DFT results

Y2In [P63/mmc], +2.4% uniaxial strain along [1-100] / DFT (LDA) / calculated VBM–CBM gap 0.00 eV
rhombohedral Cu2SnCl6 [R3], -1.5% isotropic strain within the (0001) plane / RS-DDH / calculated Eg^dir 2.650 eV